Simulation summary

Formula  Case  Functional  Remark  Result
bare Cu(111)  reaction RuO4 → RuO3* + O* at a full inhibitor layer of butanethiol (bound by BuSH → C4H9S* + ½ H2; 6.1 per nm²), 1.48 nm² cell, gas at 10 Pa  transition-state theory on r2SCAN+rVV10  not checked against measurements; from a constrained structure, not a true saddle; the inhibitors move aside, over an unknown barrier; the top may be a constrained point on the way into the layer; the top of the way in, as none of the reaction's own was located; with estimated vibrations  log10 of the reaction probability at 250 °C -6.6
clean W(110)  reaction Hf(MeCp)2Me(OMe) → Hf(MeCp)2(OMe)* + Me* (Hf(MeCp)2Me(OMe) = methoxo(methyl)bis(methylcyclopentadienyl)hafnium) at a full inhibitor layer of aniline (bound by aniline → C6H6N* + ½ H2; 2.7 per nm²), less one molecule per cell,, lateral cell area 1.48 nm², under 10 Pa of gas  transition-state theory on r2SCAN+rVV10  not checked against measurements; a lower path may exist; a product has no bond to the surface, and might desorb; an unconfirmed saddle; the product can fall back, so it assumes a further step that takes 1 s; with estimated vibrations  log10 of net reaction events per site per second at 150 °C, disregarding competing reactions -5.5; log10 of net reaction events per site per second at 250 °C, disregarding competing reactions -7.8; log10 of net reaction events per site per second at 350 °C, disregarding competing reactions -9.3